Calculated properties

crystal  space group  case  theory  remark  result
Rb2PbSnF6  R3  Cl_F defect (next to 1 Sn), 1 in 24  LDA  doubtful: it includes the strain energy of another functional's geometry  substitutional energy 1.91 eV
Ba2BiTaO6  R-3  La_Ta defect, 1 in 4  HSE06  doubtful  net μ_spin per cell 2 μ_B
Ba2YO3F  P4/nmm  -  BLYP  -  atomic volume 19.8 A^3/atom
Ba2Pt3  Cmce  (110) facet, 7.3 Å film  BEEF-vdW  -  density of electronic states g(E) within roughly 0.2 eV on either side of the Fermi level 0.487 states/eV per atom
Ti4AuIn3  P4/mmm  Zn substituting for In (site 2 of 2), 1 in 12  r2SCAN  -  density of electronic states g(E) within roughly 0.4 eV on either side of the Fermi level 0.879 states/eV per atom
SrYZn2Ga2  P-3m1  Ga_Zn^{×} defect, 24-atom cell, from the pure elements  HSE06  doubtful: it includes the strain energy of another functional's geometry  defect formation enthalpy ΔHf -0.19 eV
Y3ScC2Se2  P3m1  (11-20) surface, 5.5 Å film  r2SCAN+D3(BJ)-ATM  -  ionisation energy 3.72 eV
BaGaSnH  P3m1  (11-20) facet, 11.3 Å film  r2SCAN  -  ionisation energy 3.83 eV